First-principles data

Formula & Space group & Case & Theory & Remark & Result \\
\hline
Te2SO7 & Pmn21 & - & r2SCAN+rVV10 & - & ideal switching field upper bound 66.6 MV/cm \\
Al11O15N & P1 & N on Al's site, site 1a at 0.52 0.24 0.86 & r2SCAN with HSE06 band edges & - & transition level above valence band (+2/+1) 0.74 eV \\
La3AuC & C2/m, no. 12 & - & r2SCAN meta-GGA & - & nearest neighbours (La–C) 2.60 Å; nearest neighbours (Au–Au) 3.02 Å \\
ZnSnP14 & Pnma & - & r2SCAN+SOC & The undoped crystal's own electrons and holes change the coefficient by 10 μV/K or more up to 10¹⁸ per cm³ at 900 K, and the second set's often at heavier doping and lower temperature too. Those values hang on the gap, and on giving electrons and holes the same relaxation time. r2SCAN usually makes a gap too narrow. In the DFT code and without spin-orbit coupling, HSE06 gives these bands a gap of 1.88 eV & undoped conductivity over relaxation time (a, 600 K) 5.1e-06 ×10¹⁸ per Ω m s; undoped conductivity over relaxation time (b, 600 K) 1.9e-05 ×10¹⁸ per Ω m s; undoped conductivity over relaxation time (c, 600 K) 8.3e-06 ×10¹⁸ per Ω m s \\
Cu2CdSiSe2S2 & Fmm2, no. 42 & - & r2SCAN meta-GGA & - & rms displacement at 298 K (Cu, a) 0.135 Å; rms displacement at 298 K (Cu, b) 0.125 Å; rms displacement at 298 K (Cu, c) 0.136 Å; rms displacement at 298 K (Cd, a) 0.122 Å; rms displacement at 298 K (Cd, b) 0.119 Å; rms displacement at 298 K (Cd, c) 0.137 Å \\
Sc2AlCrS6 & R3, no. 146 & - & r2SCAN+SOC & - & magnetic anisotropy constant -0.0023 MJ/m³; magnetic anisotropy energy -0.0027 meV per magnetic atom \\
Ba5AuAs & P2_1/m, no. 11 & - & r2SCAN+rVV10 & - & net moment 0.00 μB/atom \\
VFe2Ir & P4/mmm & - & r2SCAN meta-GGA & - & field gradient's asymmetry (Fe) 0.74 \\
Ca3Rh2Au & P4/mmm & 197Au Mössbauer spectrum & r2SCAN meta-GGA & - & quadrupole splitting (Au) -0.71 mm/s; field gradient Vzz (Au) -6.67 ×10²¹ V/m²; field gradient's asymmetry (Au) 0.00 \\
Fr2HgPo2 & C2/m & - & r2SCAN+rVV10 & - & field gradient Vzz (Hg) -62.4 ×10²¹ V/m²; field gradient's asymmetry (Hg) 0.02; quadrupole coupling size (Hg) 584 MHz; highest NQR line (Hg) 292 MHz \\
CuSeO4 & P-1, no. 2 & temperature: 300 K & r2SCAN meta-GGA & - & lattice thermal conductivity within one 100 nm grain (a) 3.4 W/(m K); lattice thermal conductivity within one 100 nm grain (b) 3.9 W/(m K); lattice thermal conductivity within one 100 nm grain (c) 1.9 W/(m K) \\
ZnS2O6F2 & P-3, no. 147 & temperature: 300 K & r2SCAN+rVV10 & - & lattice thermal conductivity (a) 2.5 W/(m K); lattice thermal conductivity (b) 2.5 W/(m K); lattice thermal conductivity (c) 0.83 W/(m K) \\
LuTaO4 & I4_1/a, no. 88 & Ta_i defect, defect formation energy minimized over growth conditions & r2SCAN with HSE06 band edges & further charges may be stable; From another starting structure this defect rearranged the whole cell, so a lower form exists, its energies are upper limits, and its levels may be wrong & formation energy with Fermi level in mid gap 0.41 eV \\
RbCuPdSe5 & P21/m & - & r2SCAN+SOC & The undoped crystal's own electrons and holes change the coefficient by 10 μV/K or more up to 10¹⁸ per cm³ at 900 K, and the second set's often at heavier doping and lower temperature too. Those values hang on the gap, and on giving electrons and holes the same relaxation time. r2SCAN usually makes a gap too narrow & undoped Seebeck coefficient (second, 600 K) 138 μV/K; undoped Seebeck coefficient (second, 900 K) 116 μV/K \\
AuO & C2/m, no. 12 & - & r2SCAN+rVV10 shifted to the HSE06 gap & - & direct absorption at 589 nm 15 per μm \\
NiRhIr2 & Pmm2, no. 25 & - & r2SCAN meta-GGA & - & mean spins with what they induce (Ni) 0.65 μB \\